Computed values

WVN2 (100) (space group Imm2) (8.4 Å thick) was studied in r2SCAN, where its electronic density of states near the Fermi level (within about 0.2 eV) equals 0.368 states/eV per atom.
A (010) film of BaSr (about 13 Å thick ({110} on the underlying cubic axes), with K for the outermost Ba) was studied in PBE, where its electronic density of states near the Fermi level (within about 0.2 eV) equals 1.167 states/eV per atom.